Computed values

Task: estimate the PBE0-D3(BJ)//ωB97X-D3(BJ) result for gaseous Cr(PF3)⁻ (sextet, anion of: (trifluorophosphine)chromium).
Answer: electronic energy of the octet relative to the sextet 0.22 eV